DFT results

mBEEF predicts that Ce1 In1 Zn1 (P6₃/mmc) has a net magnetization of 0.54 μB/atom.
HSE06 hybrid DFT gives Co1 Fe2 Mn3 (P2/m) (-1.5% equibiaxial strain in (010), other strain components zero) a net magnetization of 0.00 μB/atom.
MS-B86bl predicts that Mo1 Te6 V2 (P6̄m2) has a net magnetization of 0.22 μB/atom.
DFT (PBEsol) predicts that Ba3SrFe2O6 (C2) has a net magnetization of 0.47 μB/atom.
HSE06+D3(BJ) predicts that Hf2 Te6 V1 (C2/m) has a net magnetization of 0.20 μB/atom.
v2-sregTM predicts that Co7 Ti1 (P6̄m2) (under biaxial strain of -0.75% in the (0001) plane) (remark: doubtful) has a net magnetization of 1.09 μB/atom.
HSE06 hybrid DFT gives Ga1 Mn1 Pt2 (Fm3̄m) a net magnetization of 1.14 μB/atom.
HISS gives Mo1 Se8 Ti2 Zr1 (C2/m) (under biaxial strain of -1.5% in the (100) plane) a net magnetization of 0.20 μB/atom.